First-principles data

| Formula | Space group | Method | E<sub>form</sub> [eV atom⁻¹] |
|---|---|---|---|
| Hf3 Ni7 P4 | C2/m, monoclinic | DFT-r2SCAN | -0.9 |
| La1 Mg4 Y5 | P4/mmm, tetragonal | DFT-r2SCAN | -0.1 |
| Cr1 Pd6 Ti1 | P4/mmm, tetragonal | DFT-r2SCAN | -0.4 |
| Ag1 Ba1 Pd1 Sb2 | P4/nmm, tetragonal | r2SCAN+rVV10 | -0.8 |